Calculated properties

Within PBEsol, rhombohedral Ge3SnSi2N8 (R-3m, No. 166) is found to have an energy of mixing ΔE_mix (reference states: Ge3Si3N8 and Ge3Sn3N8, both in space group R-3m) of 78.50 meV per atom.